Hf4PtS8Se2 (space group Cm), isolated sheet, 1 layer by PBE → calculated band gap E_g 0.91 eV